Within LAK on r²SCAN geometries, an In atom (bonded to 5 O; 3.19 Å from the defect) at an O vacancy holding one H (charge +1; as H on metal; the missing O was bonded to 1 In, 1 Ga and 1 Zn; nearest metals Zn at 2.0 Å, Ga at 2.0 Å, In at 2.5 Å, Ga at 2.7 Å and Ga at 3.1 Å) in amorphous InGaZnO4 (remark: such values missed their lab check, which had only other elements; a learned potential made the glass) is found to have a ¹¹⁵In nuclear quadrupole coupling constant (C_Q) of -214 MHz.

Within LAK on r²SCAN geometries, an In atom (bonded to 6 O; 3.35 Å from the defect) at interstitial H (charge -1; as a hydroxyl; nearest metals Ga at 2.3 Å, Ga at 2.8 Å, In at 2.9 Å, Zn at 2.9 Å and In at 3.3 Å) in amorphous In-Ga-Zn oxide (In:Ga:Zn = 2:2:1) (remark: such values missed their lab check, which had only other elements; a learned potential made the glass; metals trap two of the electrons, and in HSE06 such forms are almost never as stable as charge +1; includes a lasting rearrangement of the glass) is found to have a ¹¹⁵In nuclear quadrupole coupling constant (C_Q) of 275 MHz.

Within r²SCAN with semicore states, an In atom (bonded to 6 O at 2.11 to 2.30 Å) in a-In–Ga–Zn–O with cation ratio In:Ga:Zn = 2:1:2 (quenched structure 3, no defects) (remark: such values missed their lab check, which had only other elements; a learned potential made the glass) is found to have a ¹¹⁵In nuclear quadrupole coupling constant (C_Q) of 212 MHz.

An In atom (bonded to 4 O; 3.10 Å from the defect) at an O vacancy (charge +2; the missing O was bonded to 3 In and 1 Ga; nearest metals In at 2.2 Å, Ga at 2.2 Å, In at 2.4 Å, In at 2.7 Å and Zn at 3.0 Å) in amorphous In-Ga-Zn oxide (In:Ga:Zn = 4:1:1) was studied in r2SCAN (remark: such values missed their lab check, which had only other elements; a learned potential made the glass; includes a lasting rearrangement of the glass), where its ¹¹⁵In nuclear quadrupole coupling constant (C_Q) equals -65 MHz and its EFG asymmetry parameter η equals 0.76.

Within HSE06 on r²SCAN geometries, an In atom (bonded to 6 O; 3.64 Å from the defect) at an O vacancy (charge 0; the missing O was bonded to 4 Zn; nearest metals Zn at 1.5 Å, Zn at 1.9 Å, Zn at 2.2 Å, Zn at 2.3 Å and Zn at 3.3 Å) in amorphous In-Zn oxide (In:Zn = 1:3) (remark: such values missed their lab check, which had only other elements; a learned potential made the glass; includes a lasting rearrangement of the glass) is found to have a ¹¹⁵In nuclear quadrupole coupling constant (C_Q) of -134 MHz.

Within r2SCAN, an In atom (with a share of the trapped electrons; neighbours O at 2.18, 2.18, 2.18 and 2.21 Å; nearest metal In at 2.82 Å; 1.88 Å from the defect) at an O vacancy holding one H (charge -1; as H on metal; the missing O was bonded to 2 In and 1 Ga; nearest metals In at 1.4 Å, In at 1.9 Å, Ga at 2.2 Å, In at 3.4 Å and In at 3.4 Å) in amorphous oxide of In and Ga in the atomic ratio 2:1 (remark: such values missed their lab check, which had only other elements; a learned potential made the glass; metals trap two of the electrons, and in HSE06 such forms are almost never as stable as charge +1) is found to have a ¹¹⁵In nuclear quadrupole coupling constant (C_Q) of 281 MHz and an EFG asymmetry parameter η of 0.73.

Within HSE06 on r²SCAN geometries, an In atom (bonded to 6 O at 2.10 to 2.36 Å) (the higher in coupling of 2 such) in amorphous oxide of In and Ga in the atomic ratio 1:1 (quenched structure 3, no defects) (remark: such values missed their lab check, which had only other elements; a learned potential made the glass) is found to have a ¹¹⁵In nuclear quadrupole coupling constant (C_Q) of 168 MHz.

An In atom (bonded to 6 O; 3.58 Å from the defect) at interstitial H (charge -1; as a hydroxyl; nearest metals In at 2.4 Å, In at 2.6 Å, In at 2.6 Å, In at 2.9 Å and In at 3.0 Å) in amorphous oxide of In and Zn in the atomic ratio 5:1 was studied in r2SCAN (remark: such values missed their lab check, which had only other elements; a learned potential made the glass; it may ionize in a larger cell; metals trap two of the electrons, and in HSE06 such forms are almost never as stable as charge +1; includes a lasting rearrangement of the glass), where its ¹¹⁵In nuclear quadrupole coupling constant (C_Q) equals 139 MHz and its EFG asymmetry parameter η equals 0.35.

Within LAK on r²SCAN geometries, an In atom (bonded to 6 O; 2.81 Å from the defect) at interstitial H (charge -1; as a hydroxyl; nearest metals In at 2.3 Å, In at 2.7 Å, Zn at 2.8 Å, In at 2.8 Å and Zn at 3.0 Å) in amorphous oxide of In and Zn in the atomic ratio 1:1 (remark: such values missed their lab check, which had only other elements; a learned potential made the glass; it may ionize in a larger cell; metals trap two of the electrons, and in HSE06 such forms are almost never as stable as charge +1; includes a lasting rearrangement of the glass) is found to have a ¹¹⁵In nuclear quadrupole coupling constant (C_Q) of 193 MHz.

An In atom (neighbours O at 2.05, 2.14 and 2.15 Å; H at 1.80 and 2.18 Å; nearest metal Zn at 3.25 Å; 1.8 Å from the defect) at an O vacancy holding two H (charge 0; as two H on metals; the missing O was bonded to 2 In and 1 Ga; nearest metals In at 1.8 Å, Ga at 2.1 Å, In at 2.4 Å, Ga at 3.1 Å and Zn at 3.4 Å) in amorphous In-Ga-Zn oxide (In:Ga:Zn = 3:1:2) was studied in LAK on r²SCAN geometries (remark: such values missed their lab check, which had only other elements; a learned potential made the glass; includes a lasting rearrangement of the glass), where its ¹¹⁵In nuclear quadrupole coupling constant (C_Q) equals -230 MHz and its EFG asymmetry parameter η equals 0.46.

Within r2SCAN, an In atom (bonded to 5 O; 3.83 Å from the defect) at an O vacancy holding one H (charge +1; as H on metal; the missing O was bonded to 1 In, 1 Ga and 1 Zn; nearest metals Ga at 1.7 Å, Zn at 2.1 Å, In at 2.1 Å, In at 3.6 Å and In at 3.8 Å) in a-In–Ga–Zn–O with cation ratio In:Ga:Zn = 2:1:1 (remark: such values missed their lab check, which had only other elements; a learned potential made the glass) is found to have a ¹¹⁵In nuclear quadrupole coupling constant (C_Q) of -234 MHz and an EFG asymmetry parameter η of 0.27.

An In atom (bonded to 5 O at 2.06 to 2.34 Å) in a-In–Ga–Zn–O with cation ratio In:Ga:Zn = 3:2:1 (quenched structure 2, no defects) was studied in r²SCAN with semicore states (remark: such values missed their lab check, which had only other elements; a learned potential made the glass), where its ¹¹⁵In nuclear quadrupole coupling constant (C_Q) equals -228 MHz.

An In atom (bonded to 5 O; to 6 O without the defect; 2.95 Å from the defect) at an O vacancy holding one H (charge +1; as H on metal; the missing O was bonded to 1 In, 1 Ga and 1 Zn; nearest metals Ga at 1.7 Å, Zn at 1.9 Å, In at 2.9 Å, Zn at 3.5 Å and Ga at 3.5 Å) in amorphous In-Ga-Zn oxide (In:Ga:Zn = 1:2:1) was studied in r2SCAN (remark: such values missed their lab check, which had only other elements; a learned potential made the glass; includes a lasting rearrangement of the glass), where its ¹¹⁵In nuclear quadrupole coupling constant (C_Q) equals 355 MHz and its EFG asymmetry parameter η equals 0.49.

Within HSE06 on r²SCAN geometries, an In atom (bonded to 5 O; 3.73 Å from the defect) at an O vacancy holding one H (charge +1; as H on metal; the missing O was bonded to 1 In, 1 Ga and 2 Zn; nearest metals Zn at 1.9 Å, Zn at 2.0 Å, Ga at 2.9 Å, Ga at 3.0 Å and In at 3.7 Å) in a-In–Ga–Zn–O with cation ratio In:Ga:Zn = 4:2:3 (remark: such values missed their lab check, which had only other elements; a learned potential made the glass; includes a lasting rearrangement of the glass) is found to have a ¹¹⁵In nuclear quadrupole coupling constant (C_Q) of 198 MHz.

An In atom (bonded to 5 O at 2.04 to 2.25 Å) in a-In–Ga–Zn–O with cation ratio In:Ga:Zn = 1:1:2 (quenched structure 5, no defects) was studied in r2SCAN (remark: such values missed their lab check, which had only other elements; a learned potential made the glass), where its ¹¹⁵In nuclear quadrupole coupling constant (C_Q) equals -251 MHz and its EFG asymmetry parameter η equals 0.41.

Within HSE06 on r²SCAN geometries, an In atom (bonded to 5 O; 3.23 Å from the defect) at interstitial H (charge -1; as a hydroxyl; nearest metals Zn at 2.4 Å, Ga at 2.5 Å, Zn at 2.6 Å, In at 2.8 Å and In at 3.0 Å) in a-In–Ga–Zn–O with cation ratio In:Ga:Zn = 5:1:6 (remark: such values missed their lab check, which had only other elements; a learned potential made the glass; it may ionize in a larger cell; metals trap two of the electrons, and in HSE06 such forms are almost never as stable as charge +1) is found to have a ¹¹⁵In nuclear quadrupole coupling constant (C_Q) of -140 MHz.

Within r2SCAN, an In atom (neighbours O at 2.13, 2.19, 2.20, 2.23 and 2.26 Å; H at 1.92 Å; nearest metal In at 3.22 Å; 1.92 Å from the defect) at an O vacancy holding one H (charge +1; as H on metal; the missing O was bonded to 2 In, 1 Ga and 1 Zn; nearest metals In at 2.1 Å, Zn at 2.2 Å, In at 2.2 Å, Ga at 2.4 Å and In at 3.6 Å) in amorphous In-Ga-Zn oxide (In:Ga:Zn = 10:1:1) (remark: such values missed their lab check, which had only other elements; a learned potential made the glass) is found to have a ¹¹⁵In nuclear quadrupole coupling constant (C_Q) of 126 MHz and an EFG asymmetry parameter η of 0.67.

An In atom (neighbours O at 2.07, 2.11, 2.13, 2.21, 2.24 and 2.35 Å; nearest metal Zn at 3.06 Å; 2.6 Å from the defect) at interstitial H (charge +1; as a hydroxyl; nearest metals Zn at 2.3 Å, In at 2.6 Å, In at 2.6 Å, Zn at 2.6 Å and In at 2.9 Å) in amorphous oxide of In and Zn in the atomic ratio 2:1 was studied in LAK on r²SCAN geometries (remark: such values missed their lab check, which had only other elements; a learned potential made the glass), where its ¹¹⁵In nuclear quadrupole coupling constant (C_Q) equals 211 MHz and its EFG asymmetry parameter η equals 0.61.

Within r2SCAN, an In atom (bonded to 6 O; to 4 O without the defect; 3.91 Å from the defect) at interstitial H (charge -1; as a hydroxyl; nearest metals In at 2.5 Å, In at 2.6 Å, In at 2.7 Å, Zn at 2.8 Å and In at 2.8 Å) in a-In–Ga–Zn–O with cation ratio In:Ga:Zn = 3:1:1 (remark: such values missed their lab check, which had only other elements; a learned potential made the glass; metals trap two of the electrons, and in HSE06 such forms are almost never as stable as charge +1; includes a lasting rearrangement of the glass; the sign means little, as η is near 1) is found to have a ¹¹⁵In nuclear quadrupole coupling constant (C_Q) of -130 MHz and an EFG asymmetry parameter η of 1.

Within LAK on r²SCAN geometries, an In atom (bonded to 5 O; 2.75 Å from the defect) at interstitial H (charge -1; as H on metal; nearest metals Ga at 1.5 Å, Ga at 2.1 Å, In at 2.8 Å, Ga at 2.8 Å and In at 2.9 Å) in amorphous oxide of In and Ga in the atomic ratio 1:2 (remark: such values missed their lab check, which had only other elements; a learned potential made the glass; usually not the lowest form at this charge) is found to have a ¹¹⁵In nuclear quadrupole coupling constant (C_Q) of -134 MHz.

Within LAK on r²SCAN geometries, an In atom (bonded to 4 O; 2.87 Å from the defect) at an O vacancy (charge 0; the missing O was bonded to 4 In; nearest metals In at 1.8 Å, In at 2.2 Å, In at 2.9 Å, In at 3.0 Å and In at 3.1 Å) in amorphous In2O3 (remark: such values missed their lab check, which had only other elements; a learned potential made the glass; it may ionize in a larger cell; includes a lasting rearrangement of the glass) is found to have a ¹¹⁵In nuclear quadrupole coupling constant (C_Q) of 205 MHz.

Within r2SCAN, an In atom (bonded to 5 O; 3.29 Å from the defect) at an O vacancy holding one H (charge +1; as H on metal; the missing O was bonded to 3 In and 1 Zn; nearest metals In at 1.9 Å, In at 2.5 Å, In at 2.5 Å, Zn at 2.6 Å and In at 3.3 Å) in a-In–Ga–Zn–O with cation ratio In:Ga:Zn = 5:1:3 (remark: such values missed their lab check, which had only other elements; a learned potential made the glass; includes a lasting rearrangement of the glass) is found to have a ¹¹⁵In nuclear quadrupole coupling constant (C_Q) of -273 MHz and an EFG asymmetry parameter η of 0.30.

An In atom (bonded to 4 O and 1 H; to 4 O without the defect; 1.96 Å from the defect) at interstitial H (charge -1; as H on metal; nearest metals In at 1.9 Å, In at 2.0 Å, In at 3.2 Å, In at 3.4 Å and In at 3.5 Å) in amorphous oxide of In and Ga in the atomic ratio 3:1 was studied in r2SCAN (remark: such values missed their lab check, which had only other elements; a learned potential made the glass; usually not the lowest form at this charge; the sign means little, as η is near 1), where its ¹¹⁵In nuclear quadrupole coupling constant (C_Q) equals -240 MHz and its EFG asymmetry parameter η equals 0.97.